## MnFe2Ni9 [P4/mmm]
DFT-r2SCAN results
ρλ product along the least favorable axis: 10.4 ×10⁻¹⁶ Ω m²
current spin polarisation P: 71 %

## C13H13ClO5 [C2, no. 5]
r²SCAN+rVV10 results
hole effective mass along [001]: 8.9 m_e